Simulation summary

RPBE + dilute-defect thermodynamics predicts that cobalt monosilicide (CoSi) in P213 (off-stoichiometric, +0.2 at.% Co) (remark: the same calculation in r2SCAN missed its lab check on diffusion in compounds) has an effective diffusion activation energy at 300 °C, Co-site vacancy mechanism, E_f + E_m of 4.76 eV, an effective diffusion activation energy at 300 °C, Si-site vacancy mechanism, E_f + E_m of 1.89 eV, an Arrhenius activation energy of Co antisite-vacancy pair diffusion at 300 °C, including defect formation and migration of 1.85 eV, an Arrhenius activation energy of Si antisite-vacancy pair diffusion at 300 °C, including defect formation and migration of 9.48 eV, a Q_eff (300 °C, Co interstitial, formation + migration) of 4.71 eV and a Q_eff (300 °C, Si interstitial, formation + migration) of 7.08 eV.
RPBE//rev-vdW-DF2 gives the reaction cyclo[C(C(C)(CH2))CHCHC(CO)CHCH]* → cyclo[C(CC)CHCHC(CO)CHCH]* + CH2* on Ru(10-11) a barrier height from the adsorbed reactant to the transition state of 1.03 eV.
DFT-HSE06 gives an O vacancy near the interface of amorphous Al2O3 on amorphous InGa3Zn2O8 (0.3 Å into the amorphous InGa3Zn2O8 from interface 1) (remark: one site in one model; shallow levels aren't counted; includes a wider rearrangement of the stack; a lower structure may be missing) an only stable charge state within the gap of amorphous InGa3Zn2O8 of 2 e.
ωB97M-V//ωB97X-D3(BJ) gives Cl atom loss from gaseous SF2Cl to form SF2 (remark: not checked against measurements) an energy required to break the bond at T = 0 K of 1.06 eV.
optB88-vdW//rev-vdW-DF2 predicts that the reaction AlH3(N(CH3)3)* → AlH3* + N(CH3)3* on Al-terminated θ-CuAl2(001) precovered with 1.1 acac per nm² (1.83 nm² cell, acac: acetylacetonate) (remark: the same calculation in rev-vdW-DF2 missed its lab check on clean surfaces' barriers; only an estimate, as no saddle converged; the clean surface's cell may differ in width) has a change in transition-state energy from the clean surface, with both energies relative to the gas of 0.25 eV.
rev-vdW-DF2 predicts that acetic acid adsorbed on clean Mo(110) (molecular adsorption, coverage 0.89 nm⁻²) has a shortest C(adsorbate)-Mo(surface) bond length of 2.22 Å.
RPBE-D3//r2SCAN+rVV10 predicts that TiCl4/m-HfO2(001) (clean surface) (coverage 0.95 per nm², reacted: split into TiCl3 (on Hf and O) and Cl (on Hf), 1 Ti-Cl bond opened) (remark: not checked against measurements; the surface is metastable, as it has a lower form; other products may be lower) has an energy of reactive adsorption from the gas phase, negative for exothermic adsorption of -2.82 eV.
DFT-r2SCAN predicts that a Zn atom (bonded to 4 O; 3.48 Å from the defect) (the lower in coupling of 2 such) at an O vacancy (charge 0; the missing O was bonded to 3 Ga; nearest metals Ga at 1.4 Å, Ga at 1.7 Å, Ga at 1.9 Å, Zn at 3.5 Å and Zn at 3.5 Å) in a-InGaZnO (In:Ga:Zn = 1:3:2) (remark: such values missed their lab check; a learned potential made the glass) has a nuclear quadrupole coupling constant C_Q of ⁶⁷Zn of 7.5 MHz and an asymmetry η_Q of the quadrupole coupling tensor of 0.60.
r2SCAN ΔSCF gives the complex formed by a nitrogen substitutional and the hydrogen interstitial (N_{C}–H_{i}) in cubic diamond (carbon) (charge 0, atom: C with 1 H at 1.04 Å and 3 C at 1.49 Å, 1.0 Å from the defect) (remark: such values missed their lab check) an initial-state term of ΔE_B(C 1s) (defective minus perfect crystal) of -2.48 eV and a ΔE_B(C 1s) due to final-state effects (vs. the pristine host) of 0.23 eV.
PBEsol ΔSCF on r2SCAN+rVV10 geometries predicts that a Cl atom (bonded to Al) of intact adsorbed AlCl3 on silanol-terminated SiO2 (α-cristobalite, (101) face) with 4.9 single ≡Si–OH sites per nm² (0.61 nm⁻² coverage) (remark: its lab check passed, but had no case like this) has an E_B(Cl 2p3/2) (adsorbate-free surface E_vac = 0, calibrated to one experimental line) of 204.76 eV.
rev-vdW-DF2 gives a 3-layer stack of BN in Ab Ca Ab stacking (sites lettered from the bottom, anions in capitals, in an applied vertical field D/ε0, positive upward, atoms held fixed) (remark: not checked against measurements) an out-of-plane electronic polarizability per unit area divided by ε_0 (slope of potential step vs. field) of 6.29 Å.
LAK ΔSCF on r2SCAN geometries predicts that an O atom (neighbours Ga at 1.85 Å (which has 4 O), Ga at 1.90 Å (5 O), Ga at 1.99 Å (4 O); H at 2.21 Å; 2.22 Å from the defect) at interstitial H (charge -1; as H on metal; nearest metals Ga at 1.6 Å, Ga at 1.7 Å, Ga at 2.5 Å, Ga at 2.6 Å and Ga at 3.2 Å) in amorphous Ga2O3 (a-Ga2O3) (remark: not checked against measurements; a learned potential made the glass; usually not the lowest form at this charge; without the cell's charged background, about 0.2 eV higher per unit of positive charge) has an O 1s BE shift vs. mean O BE of the defect-free film of -0.30 eV.
CCSD(T)//ωB97X-D3(BJ) predicts that I atom loss from gaseous AsHI to form AsH (remark: not checked against measurements) has an energy required to break the bond at T = 0 K of 1.94 eV.
r2SCAN+rVV10 gives SiMe3(OMe) adsorbed on bare W(110) (molecular adsorption, coverage 0.88 nm⁻²) a shortest O(adsorbate)-W(surface) bond length of 2.30 Å, a largest adsorption-induced change in Si-O bond length of 0.066 Å, a largest adsorption-induced change in C-O bond length of 0.027 Å and a largest adsorption-induced change in C-H bond length of 0.016 Å.
r2SCAN+rVV10 predicts that the etch step (*NH)(*O)SiF2 + HCl(g) → (*O)SiClF2···*NH2 (HCl adding across the Si-N back bond; once the site has reacted with 1 HF) on amorphous Si2N2O surface with 1.7 NH2/nm², 3.4 OH/nm² and 3.4 NH/nm² (Si site with initial bond lengths Si–F 1.58 and 1.60 Å, Si–O 1.62 Å, Si–N 1.68 Å, 1.18 nm² cell) (remark: one patch of a glass that a learned potential made; one site of one small amorphous model; the surface is metastable, as it has a lower form) has a vacuum-aligned HOMO level of the starting slab of -5.50 eV and a lowest unoccupied level of the slab relative to the vacuum level before reaction of -1.10 eV.
DFT-r2SCAN gives an H atom (neighbours Ga at 1.66 Å (which has 4 O), In at 1.96 Å (5 O); nearest O at 2.58 and 2.58 Å) at an O vacancy holding one H (charge +1; as H on metal; the missing O was bonded to 3 In and 1 Ga; nearest metals Ga at 1.9 Å, In at 2.2 Å, In at 2.5 Å, In at 2.8 Å and In at 3.2 Å) in amorphous InGaO_x (In/Ga = 1/1) (remark: such values missed their lab check, which had only other elements; a learned potential made the glass) a C_Q(²H) of 0.061 MHz and an asymmetry η_Q of the quadrupole coupling tensor of 0.45.